DFT results

Q: What does HSE06 ΔSCF on r2SCAN+rVV10 geometries give for a Sc atom (bonded to 11 C, and to O of the surface) of intact adsorbed ScCp3 on α-cristobalite SiO2(101) surface with 4.9 single silanol groups per nm² (adsorbed at an areal density of 0.61/nm²) (remark: its lab check passed, but had no case like this; partly dissociated, with a bond stretched by over 18%; its calibration, in a metal, may not carry over; less sure for a transition metal in a compound)?
A: The Sc 2p3/2 XPS binding energy referred to the vacuum level of the surface before adsorption and calibrated to a single measured peak is 405.09 eV.

Q: What does r²SCAN give for interstitial H in a-InGaZnO4 at a reduced density of 4.75 g/cm³ (q = -1, hydroxyl, r(O–Zn) = 1.93 Å, r(O–In) = 2.06 Å, r(H···O) = 2.22 Å for the next-nearest O) (remark: a learned potential made the glass; this method's wavenumbers just missed their lab check)?
A: The harmonic O-H stretching frequency is 3609 cm^-1, the length of the O–H bond is 0.972 angstrom and the Bader charge of H is 0.61 e.

Task: estimate the r2SCAN+rVV10//rev-vdW-DF2 result for the step acac + O → CH3C(O)CC(CH3)O + OH with all species adsorbed on molybdenum (110) (acac: acetylacetonate) (remark: the same calculation in rev-vdW-DF2 missed its lab check).
Answer: activation barrier from reactants adsorbed at infinite separation 1.54 eV

Q: What does rev-vdW-DF2 give for CH3CC(a) → CH3C(a) + C(a) on the ruthenium (0001) surface?
A: The C–C distance at the transition state (breaking bond) is 2.07 angstrom, the magnitude of the imaginary frequency at the transition state in the rigid-slab approximation is 280 cm^-1, the net atomic Bader charges summed over the adsorbate in the transition state is -0.79 e and the zero-point energy contribution to the forward activation barrier is -0.05 eV.

Task: estimate the PBEsol ΔSCF on r2SCAN+rVV10 geometries result for a C atom (in C4H12NSi; bonded to 3 H and N; one of 2 alike) of reacted SiMe2(NMe2)2 (split into C4H12NSi (on Hf and O) and C2H6N (on Hf)) on pristine monoclinic HfO2(-111) (adsorbed at an areal density of 0.76/nm²) (remark: not checked against measurements; other products may be lower).
Answer: C 1s core-level shift with respect to C bound to 3 H and N in gaseous bis(dimethylamino)dimethylsilane 0.25 eV

Q: What does HSE06 at r2SCAN's lattice give for the complex formed by an interstitial F atom and a substitutional B impurity in Si (charge 0, C1 but nearly Cs symmetry, local vibrational mode: the 3rd highest of 4)?
A: The harmonic wavenumber for a supercell of 64 lattice sites with single-k-point sampling is 619 cm^-1.